DFT (PBEsol) gives orthorhombic Pd5 Pt3 (Cmm2, No. 35) (+2% biaxial strain parallel to (001)) a volume of 15.0 Å³ per atom. SevenNet-0 (machine-learned potential) gives Fe2Pt3MnNi2 (Pmm2) (remark: not the ground state) an energy of formation of -0.11 eV per atom.